First-principles data

- (110)-oriented La2BiTaO7 surface [Cmcm, #63], against: InP: band alignment (HSE06, as a correction to r2SCAN+rVV10) (remark: about 0.9 eV less on a face of like energy; a learned potential puts a cut that couldn't be used 0.23 J/m² lower; the crystal distorts in a learned potential) HSE06 conduction band offset relative to InP for the most stable surface 3.48 eV
- (101)-oriented KLi2NbS4 surface [I-42m, #121], against: InP: band alignment (HSE06, as a correction to r2SCAN+rVV10) (remark: about 1.5 eV less on a face of like energy) HSE06 conduction band offset relative to InP for the most stable surface 1.55 eV
- (101)-oriented Na3NbSe4 surface [P-421c, #114], against: InP: band alignment (HSE06, as a correction to r2SCAN+rVV10) (remark: about 1.5 eV less on a face of like energy) HSE06 conduction band offset relative to InP for the most stable surface 1.37 eV
- (001)-oriented K2AgNbS4 surface [Fddd, #70], against: InP: band alignment (HSE06, as a correction to r2SCAN+rVV10) (remark: about 0.7 eV more on a face of like energy) HSE06 conduction band offset relative to InP for the most stable surface 1.72 eV